We ran HSE on the (010) surface of CaBi2F12 [P-1] (ending in 2 F over Bi, 4 F and Ca, from the bulk band edges) and found that its IP is 12.8 eV.

When a (001) slab of Y2NiAlO6 [P21/c] (top layer half a plane of O, then NiAl, from the bulk band edges) is calculated with r²SCAN+U, the IP is 6.1 eV.